First-principles data

[B2GP-PLYP-D3(BJ)//ωB97X-D3(BJ)] gaseous Cr(CO)3, name: tricarbonylchromium (remark: a ground state's spin is unsure): spin-splitting energy E_singlet − E_quintet (no ZPE) = -1.17 eV, spin-state splitting E_triplet − E_quintet (no ZPE) = 0.35 eV
[ωB97X-D3(BJ)] PtClF₅···AlCl₂F product complex formed by gas-phase ligand exchange between PtF₆ and AlCl₃, multiplicity = 3: scissile Pt–F bond distance = 4.15 Å, Pt-F Mayer bond order (bond broken by the reaction) = 0.00, scissile Al–Cl bond distance = 2.44 Å, Al-Cl Mayer bond order (bond broken by the reaction) = 0.49, r(Pt–Cl) for the bond made in the reaction = 2.28 Å, Mayer bond index of the Pt-Cl bond that the reaction creates = 0.74